Computed values

| Formula | Space group | System | observed | Method | Remark | Result |
|---|---|---|---|---|---|---|
| Sn2Si | P3m1 | - | - | MACE-MPA-0 (machine-learned potential) | - | V/N 30 A^3/atom |
| ScGaGeSiO7 | P1 | (001) biaxial strain, ε_∥ = -3%, ε_⊥ = 0 | - | HSE06 | - | calculated E_gap 6.2 eV |
| SnTi2TeS2Se3 | - | freestanding sheet | - | r²SCAN | doubtful | work function Φ 5.6 eV |
| RuV3O8 | Cmmm | -1% uniaxial strain along [001] | - | GGA-PBE | doubtful | cell length a 6.545 Å; lattice parameter b 6.595 Å; c-axis length 5.587 Å; mass density 5.260 g/cc; average nearest-neighbor distance ⟨d_NN⟩ 1.919 Å; shortest O–X distance (X in the first shell) 1.908 Å |
| Na2Mg5Sn3 | I4/mmm | +1.5% biaxial strain in the (001) plane | - | GGA-PBEsol | - | cell length a 4.727 Å; c-axis length 23.04 Å; mass density 3.378 g/cc; average nearest-neighbor distance ⟨d_NN⟩ 2.981 Å; shortest Mg–X distance (X in the first shell) 2.861 Å; largest Mg–ligand distance in the first coordination shell 3.545 Å |
| Ga2AlAs3 | P3m1 | - | - | GGA-PBEsol | - | wavenumber of the lowest-lying optical phonon at the Brillouin zone centre (negative if imaginary) 56.43 cm-1 |
| PtNiGe2 | Pmc21 | - | - | GGA-PBE | - | near-Fermi-level density of states (DOS, window half-width ≈ 0.2 eV) 0.325 states/eV per atom |
| VPtSe4 | P-3m1 | - | - | optB88-vdW | - | total magnetic moment per atom 0.2 Bohr magnetons per atom |
| AgP2NbSe6 | C2 | - | - | PBE+D3(BJ) | - | average nearest-neighbor distance at the 6-coordinate Nb site 2.612 Å |
| HfTaSi2 | P4/mmm | - | - | PET-OMat-S (machine-learned potential) | - | modulus of rigidity (Hill average) 47.11 GPa; Young's modulus (Voigt–Reuss–Hill average) 126.7 GPa; C11 198.2 GPa; C12 165.7 GPa; C13 41.07 GPa; C33 335.0 GPa |
| Sr2TiTaO6 | P4/mmm | - | - | GGA-PBEsol | - | mass density 6.655 g/cc; average nearest-neighbor distance ⟨d_NN⟩ 2.146 Å; cell length a 5.603 Å; c-axis length 3.974 Å; average nearest-neighbor distance at the 6-coordinate Ta site 1.984 Å |
| germanium(II) sulfide | F-43m | - | GeS (orthorhombic, Pnma): formation enthalpy = -69 kJ/mol | SCAN | doubtful: it includes the strain energy of another functional's geometry | formation enthalpy 0.1 eV per atom |
| elemental thallium | P63/mmc | (0001) biaxial strain, ε = +1% | - | PW91 | doubtful | strain-induced change in total energy 0.462 meV per atom |
| NbRuMo2 | Fm-3m | - | - | PET-OMat-S (machine-learned potential) | without LO-TO splitting | highest phonon wavenumber at q = 0 (without LO–TO splitting) 206 cm-1 |
| MgZn5O6 | R3 | - | - | SevenNet-l3i5+D3(BJ) (machine-learned potential) | - | C44 36.21 GPa; Poisson's ratio (Hill) 0.370; speed of sound (longitudinal, polycrystalline) 5.997 km/s; v_t (polycrystal) 2.721 km/s; Debye characteristic temperature from elastic data 397.7 K |
| Zr4Pb4C5Ge3 | P3m1 | - | - | LDA | doubtful: it includes the strain energy of another functional's geometry | formation enthalpy 0.7 eV per atom |
| Sr2TiSnO6 | Fm-3m | +2% biaxial strain in the (001) plane, other dimensions held | - | GGA-PBEsol | doubtful | conduction-band effective mass 3.06 m_0 |
| Pd3AuBiSn | P3m1 | - | - | GGA-PBE | - | near-Fermi-level density of states (DOS, window half-width ≈ 0.2 eV) 0.510 states/eV per atom; Drude ħω_p (rms average over x, y and z) 5.779 eV; ω_p (basal plane) 5.992 eV; ω_p ∥ c 5.327 eV; ρ × λ (directional average) 10.68 10⁻¹⁶ Ω m²; ρλ perpendicular to the c-axis 10.18 10⁻¹⁶ Ω m² |
| HfTiSi2C4 | P3m1 | - | - | GGA-PBE | - | cell length a 3.257 Å; c-axis length 10.97 Å; mass density 5.447 g/cc; average nearest-neighbor distance ⟨d_NN⟩ 1.962 Å; shortest Si–X distance (X in the first shell) 1.905 Å; largest Si–ligand distance in the first coordination shell 1.969 Å |
| Ba2LaAsO6 | Fm-3m | - | - | SevenNet-0 (machine-learned potential) | - | modulus of rigidity (Hill average) 57.59 GPa; Young's modulus (Voigt–Reuss–Hill average) 150.5 GPa; Poisson's ratio (Hill) 0.307; speed of sound (longitudinal, polycrystalline) 5.708 km/s; v_t (polycrystal) 3.015 km/s; Debye characteristic temperature from elastic data 404.0 K |
| wurtzite BeO | P63mc | +1.5% uniaxial strain along [0001] | unstrained BeO (wurtzite, P63mc): a = 2.698, c = 4.376 Å, density = 3.03 g/cm³ | GGA-PBEsol | - | cell length a 2.690 Å; c-axis length 4.443 Å; mass density 2.983 g/cc; average nearest-neighbor distance ⟨d_NN⟩ 1.648 Å; shortest Be–X distance (X in the first shell) 1.648 Å; largest Be–ligand distance in the first coordination shell 1.671 Å |
| bcc wolfram | - | - | C44 = 151 GPa (bcc, single crystal, 298 K), Poisson's ratio = 0.27 (polycrystal, 298 K, typical value, isotropic), longitudinal speed of sound = 5183 m/s, transverse speed of sound = 2840 m/s (bcc), Debye temperature = 310 K (3-layer polytype, calorimetric, Debye curve fitted where Cm = half of 3R) | LAK | - | C44 149.0 GPa; Poisson's ratio (Hill) 0.281; speed of sound (longitudinal, polycrystalline) 5.258 km/s; v_t (polycrystal) 2.903 km/s; Debye characteristic temperature from elastic data 378.4 K |
| cadmium diphosphide | Pa-3 | - | - | PET-MAD-S 1.6 (machine-learned potential) | - | formation enthalpy 0.2 eV per atom |
| HfTiGe2O8 | I-4m2 | - | - | MACE-MPA-0 (machine-learned potential) | - | formation enthalpy -2.5 eV per atom |